Simulation summary

At the r2SCAN+rVV10 level, PbYGaCl₆ [P4₂nm, #102] shows a calculated least direct gap of 3.50 eV and a calculated band gap with spin-orbit coupling of 2.85 eV.
At the HSE06 hybrid DFT level, Ni(NH₃)₄(NO₂)₂ [C2/m, #12] shows a calculated least direct gap of 3.71 eV.